When a nanosheet of GeBiSbTe₄ (isotropic in-plane strain of -0.5%) is calculated with PBEsol, the avg. NN distance rNN is 2.966 Å, the vertical height h between the lowest and highest atoms is 11.09 Å, the smallest first-neighbour distance of germanium is 2.801 Å and the first-shell Ge bond distance (max.) is 2.801 Å. We ran r2SCAN on orthorhombic Ta₃ZrC₄ (Cmmm) (in the unit cell of Ta₃TiC₄) and found that its avg. NN distance rNN is 2.201 Å and its mean distance d_avg of the 6 nearest atoms from the Zr site is 2.255 Å. When 8H-carborundum (+2% equibiaxial strain in (0001), other strain components zero) is calculated with PBEsol, the avg. NN distance rNN is 1.900 Å, the smallest first-neighbour distance of silicon is 1.898 Å and the first-shell Si bond distance (max.) is 1.919 Å. When rhombohedral ordered CoGe₀.₂₅Si₀.₇₅ (R3) (-2.25% equibiaxial strain in (0001), other strain components zero) is calculated with PBE, the avg. NN distance rNN is 2.307 Å, the smallest first-neighbour distance of silicon is 2.294 Å and the first-shell Si bond distance (max.) is 2.796 Å. We ran PBE on a nanosheet of ordered Sn₀.₅Ge₀.₅S₂ and found that its avg. NN distance rNN is 2.474 Å, its vertical height h between the lowest and highest atoms is 2.908 Å, its a-axis length is 3.571 Å, its lattice constant b is 6.200 Å and its mean distance d_avg of the 3 nearest atoms from the S site is 2.516 Å. We ran PBE on cubic ordered K₀.₅Rb₀.₅Au (Fm-3m) (-2.4% equibiaxial strain in (001), other strain components zero) and found that its avg. NN distance rNN is 3.505 Å, its smallest first-neighbour distance of potassium is 3.505 Å and its first-shell K bond distance (max.) is 3.505 Å. We ran PBE on a sheet of PbO (+3% biaxial strain in its plane) and found that its avg. NN distance rNN is 2.380 Å, its vertical height h between the lowest and highest atoms is 2.296 Å, its smallest first-neighbour distance of lead is 2.380 Å and its first-shell Pb bond distance (max.) is 2.380 Å. We ran rev-vdW-DF2 on Pb2Ge2SSeTe2 (Pm) (on the lattice of Sn2Ge2SSeTe2) and found that its avg. NN distance rNN is 2.735 Å and its average Pb-site bond length (first coordination sphere) is 3.172 Å. We ran PBEsol on AlAgCu2 (P-3m1) (on the lattice of NiAgCu2) and found that its avg. NN distance rNN is 2.539 Å and its mean distance d_avg of the 12 nearest atoms from the Al site is 2.568 Å. We ran PBEsol on rhombohedral NiRu (R-3m) (in the unit cell of NiCu) and found that its avg. NN distance rNN is 2.472 Å and its mean distance d_avg of the 12 nearest atoms from the Ru site is 2.478 Å. When MgZn3Se2Te2 (P3m1) (+2.4% biaxial strain in the (0001) plane, other dimensions held) is calculated with PBEsol, the avg. NN distance rNN is 2.558 Å, the smallest first-neighbour distance of tellurium is 2.635 Å and the first-shell Te bond distance (max.) is 2.824 Å. When trigonal Sn₃S₂Se (P-3m1) (in the unit cell of Pb₃S₂Se) is calculated with r2SCAN, the avg. NN distance rNN is 3.008 Å and the mean distance d_avg of the 6 nearest atoms from the Sn site is 3.021 Å. When monoclinic Co₂PtNiSi₄ (Pm) (shear strain of +2.25% between the [100] and [010] directions) is calculated with PBE, the avg. NN distance rNN is 2.297 Å, the smallest first-neighbour distance of platinum is 2.398 Å and the first-shell Pt bond distance (max.) is 2.856 Å. When rhombohedral ordered Mg₀.₅Zn₀.₅GeO₃ (R3) (+1.6% strain along [0001], no Poisson relaxation) is calculated with PBEsol, the avg. NN distance rNN is 1.916 Å, the smallest first-neighbour distance of zinc is 1.996 Å and the first-shell Zn bond distance (max.) is 1.996 Å. We ran r2SCAN+D3(BJ) on SnF4 (I4/mmm) (+1.6% biaxial strain in the (001) plane, other dimensions held) and found that its avg. NN distance rNN is 1.965 Å and its first-shell F bond distance (max.) is 2.069 Å. When monoclinic Ti₄CN₃ (C2/m) (+2.4% equibiaxial strain in (001), other strain components zero) is calculated with PBEsol, the avg. NN distance rNN is 2.118 Å, the smallest first-neighbour distance of nitrogen is 2.120 Å and the first-shell N bond distance (max.) is 2.183 Å.